Calculated properties

formula; space group; theory; elastic constant (C11) [GPa]; elastic constant (C12) [GPa]; elastic constant (C13) [GPa]; elastic constant (C33) [GPa]; elastic constant (C44) [GPa]; elastic constant (C66) [GPa]
kesterite Cu2ZnGeS4; I-4; r2SCAN; 114; 66.5; 68.0; 115; 51.7; 52.4